- V$_3$TlO$_8$ (P2$_1$/m), temperature: 300: r²SCAN+U largest principal value of the r2SCAN+U BTE lattice thermal conductivity tensor at 300 K 1.45 W/(m·K), κ$_l$,avg (300 K, isotopically pure, BTE, r²SCAN+U) 1.10 W/(m·K), r2SCAN+U BTE 4ph share of heat-carrying phonon scattering at T = 300 K 13.3 %, thermal-conductivity-weighted median phonon mean free path Λ$_{50}$ at 300 K (Boltzmann transport, r2SCAN with Hubbard U) 1.7 nm, BTE-calculated LTC along the a axis at 300 K using r2SCAN+U 1.45 W/(m·K), lattice contribution to the thermal conductivity along b at 300 K (Peierls–Boltzmann equation, r2SCAN with a Hubbard U correction) 1.38 W/(m·K)
- V$_2$SiO$_4$ (Fd$\bar{3}$m), temperature: 300: r²SCAN+U (remark: without scattering by spins) largest principal value of the r2SCAN+U BTE lattice thermal conductivity tensor at 300 K 35.58 W/(m·K), κ$_l$,avg (300 K, isotopically pure, BTE, r²SCAN+U) 35.64 W/(m·K), BTE-calculated LTC along the a axis at 300 K using r2SCAN+U 35.58 W/(m·K), lattice contribution to the thermal conductivity along b at 300 K (Peierls–Boltzmann equation, r2SCAN with a Hubbard U correction) 35.58 W/(m·K), c-axis lattice thermal conductivity at 300 K from the Boltzmann transport equation with r2SCAN+U 35.58 W/(m·K)
- NiHgO$_2$ (R$\bar{3}$m), temperature: 300, grain: 50: r²SCAN+U (remark: without scattering by spins) largest principal value of the r2SCAN+U BTE lattice thermal conductivity tensor at 300 K 29.65 W/(m·K), κ$_l$,avg (300 K, isotopically pure, BTE, r²SCAN+U) 21.91 W/(m·K), BTE-calculated LTC along the a axis at 300 K using r2SCAN+U 17.26 W/(m·K), lattice contribution to the thermal conductivity along b at 300 K (Peierls–Boltzmann equation, r2SCAN with a Hubbard U correction) 17.26 W/(m·K), c-axis lattice thermal conductivity at 300 K from the Boltzmann transport equation with r2SCAN+U 29.65 W/(m·K)
- Co$_2$NiSrO$_6$ (Cmcm), temperature: 300: r²SCAN+U largest principal value of the r2SCAN+U BTE lattice thermal conductivity tensor at 300 K 54.16 W/(m·K), κ$_l$,avg (300 K, isotopically pure, BTE, r²SCAN+U) 36.77 W/(m·K), r2SCAN+U BTE 4ph share of heat-carrying phonon scattering at T = 300 K 3.7 %, thermal-conductivity-weighted median phonon mean free path Λ$_{50}$ at 300 K (Boltzmann transport, r2SCAN with Hubbard U) 38.9 nm, BTE-calculated LTC along the a axis at 300 K using r2SCAN+U 45.74 W/(m·K), lattice contribution to the thermal conductivity along b at 300 K (Peierls–Boltzmann equation, r2SCAN with a Hubbard U correction) 54.16 W/(m·K)